We ran HSE06 on r2SCAN geometries on a Zn atom (bonded to 4 O; 3.77 Å from the defect) at an O vacancy holding two H (charge 0; as two H on metals; the missing O was bonded to 2 In and 2 Zn; nearest metals Zn at 2.1 Å, Zn at 2.1 Å, In at 2.2 Å, In at 2.8 Å and Zn at 3.2 Å) in a-In-Zn-O (cation ratio In:Zn = 1:5) (remark: such values missed their lab check; a learned potential made the glass) and found that its ⁶⁷Zn quadrupole coupling C_Q (eQV_zz/h) is -11.8 MHz. When a Zn atom (bonded to 4 O at 1.90 to 2.07 Å) (the lower in coupling of 2 such) in a-Ga-Zn-O (cation ratio Ga:Zn = 1:5) (defect-free, quenched sample 3) is calculated with HSE06 on r2SCAN geometries (remark: such values missed their lab check; a learned potential made the glass), the ⁶⁷Zn quadrupole coupling C_Q (eQV_zz/h) is 22.4 MHz.